Computed values

Within RPBE//rev-vdW-DF2, Al(CH3)2F(a) → Al(CH3)2(a) + F(a) on CoAl(110)-Al/Co (remark: this method puts whole depositions too far uphill) is found to have a reaction energy for separately adsorbed reactants and products of 0.47 eV.